Computed values

Compound & Symmetry & Method & Result \\
\hline
Np$_2$PbRb$_2$Se$_6$ & C2/m & r2SCAN+rVV10 & energy above hull 0.0 meV/atom; cohesive energy 4.25 eV/atom; density 5.90 g/cm³; formation energy with spin-orbit coupling -1.428 eV/atom \\
BaAg2SnGe & P4/nmm & r²SCAN & states at Fermi level with spin-orbit coupling 0.44 per eV per atom \\
Mg4NiRh & I422 & r²SCAN & resistivity times mean free path along worst axis 18.6 ×10⁻¹⁶ Ω m² \\
PdCd$_2$Br$_8$ & C2/m & r2SCAN+rVV10 & field gradient Vzz (Cd) 8.58 ×10²¹ V/m²; field gradient's asymmetry (Cd) 0.22 \\
La2Fe17C2 & C2/m & r²SCAN & magnetisation 1.71 T; spin polarisation at Fermi level -11 % \\
DyIrGe & Pnma & r²SCAN & interband ε2 (0.5 eV) 27; interband ε2 (0.75 eV) 22; interband ε2 (1 eV) 24; interband ε2 (1.25 eV) 23; interband ε2 (1.5 eV) 20; interband ε2 (2 eV) 13 \\
InSr$_2$Ge & P2$_1$/m & r²SCAN & states at the Fermi level 0.50 per eV per atom \\
C26H22CuN8O12 & P-1 & r2SCAN+rVV10 & electrons per atom (filled shells, N 2p) 3.7; band centre from the valence band top (filled shells, N 2p) -5.95 eV; electrons per atom (filled shells, H 1s) 0.6; band centre from the valence band top (filled shells, H 1s) -7.26 eV \\
ZnPtPdMg & F$\bar{4}$3m & r²SCAN & interband ε2 (0.5 eV) 66; interband ε2 (0.75 eV) 39; interband ε2 (1 eV) 14; interband ε2 (1.25 eV) 10; interband ε2 (1.5 eV) 10; interband ε2 (2 eV) 11 \\
AlNiY$_2$O$_6$ & P2$_1$/c & r2SCAN+U shifted to the HSE06 gap & refractive index at 589 nm (along b) 2.24; refractive index at 589 nm (at 21° from a) 2.33; refractive index at 589 nm (at 56° from c) 2.47 \\
RhAuF$_6$ & R$\bar{3}$ & r²SCAN & theoretical band gap 0.51 eV \\
C$_8$H$_4$CuN$_4$NiS$_4$ & P4$_2$/mmc & r2SCAN+rVV10 & absorption of a small sphere in water (400 to 700 nm) 4.5 μm²/μm³; absorption of a small sphere in water (700 to 1350 nm) 2.7 μm²/μm³ \\